DFT results

Formula; System; Functional; Remark; E_form at the VBM (q = +3) [eV]
magnesium aluminate spinel; Cuᵢ center, at the chemical-potential limit giving the lowest formation energy, Δμ(Cu) = 0 eV (elemental reference); r²SCAN with HSE06 band edges; "a lower state may be missing; an unsure finite-size correction; not checked against measurements"; -2.10